DFT results

Within HSE06 ΔSCF on r²SCAN+rVV10 geometries, a C atom (in C2H6AlO; bonded to 3 H and Al) of the adsorbed product of the step O-AlMe2* + H2O2 → O-AlMe(OMe)* + H2O (earlier: AlMe3 monomer binds at O-H and loses Me as CH4) on hydroxyl-terminated α-Al₂O₃(0001) at a bridging OH coverage of 15.3 nm⁻² (coverage 0.73 per nm²) (remark: its lab check passed, but had no case like this; the product may have lower forms) is found to have a core-level C 1s binding energy (from the vacuum level of the adsorbate-free surface, calibrated to one measured line) of 287.80 eV.
A C atom (in C6H18N3O3Zr; bonded to 2 H, N and O) of the adsorbed product of the step O-Zr(NMe2)3* + O3 → O-Zr(NMe2)2(NMeCH2-OOOH)* (earlier: Zr(NMe2)4 binds at O-H and loses NMe2 as HNMe2) on α-cristobalite SiO₂(101) surface with 4.9 single silanol groups per nm² (coverage 0.61 per nm²) was studied in PBEsol ΔSCF on r²SCAN+rVV10 geometries (remark: its lab check passed, but had no case like this; the product may have lower forms), where its core-level C 1s binding energy (from the vacuum level of the adsorbate-free surface, calibrated to one measured line) equals 292.52 eV.
A C atom (in C2H5O; bonded to 2 H, O and C) of reacted EtOH (split into C2H5O (on Hf) and H (on O)) on clean amorphous HfO₂ (coverage 0.84 per nm²) was studied in HSE06 ΔSCF on r²SCAN+rVV10 geometries (remark: its lab check passed, but had no case like this; one small patch, and a learned potential made the glass; other products may be lower), where its core-level C 1s binding energy (from the vacuum level of the adsorbate-free surface, calibrated to one measured line) equals 291.67 eV.